## bare Mo(110) versus amorphous SiO2 with 4.1 OH per nm², initial uptake of Si(NCO)4 with no inhibitor, precursor at 10 Pa
transition-state theory on r2SCAN+rVV10 (no better than guessing on published processes) results
remark: this method missed its lab check on sticking probabilities; first steps on ideal surfaces, not a film's selectivity; one patch of a glass that a learned potential made; the reference surface relaxed to a lower form; the slab has a lower form; this approach missed its lab check on selectivity; uptake on Mo(110) may be too high
log10 of the relative uptake rate on Mo(110) versus SiO₂ at 150 °C: 9.9
log10 of the relative uptake rate on Mo(110) versus SiO₂ at 250 °C: 9.5
log10 of the relative uptake rate on Mo(110) versus SiO₂ at 350 °C: 9.2